Computed values

Crystal; Symmetry; Case; experiment; Theory; Mean electron effective mass [electron masses]
silicon dioxide; P6₃22; -2.4% uniaxial strain along [0001], other dimensions held; SiO2 (amorphous): electron mass = 0.5 m_e (film, tunnelling effective mass, thermally grown thin oxide, Fowler-Nordheim tunnelling); PBEsol; 0.57